{"compound": "Ni4Pt3(11-20) surface", "space_group": "#160", "system": "4.0 Å thin film", "method": "GGA-PBEsol", "surface energy [J/m2]": 2.39}
{"compound": "Mn2HfP2(100) surface", "space_group": "#139", "system": "7.6 Å thin film", "method": "LDA", "net magnetic moment [μB/atom]": 0.22}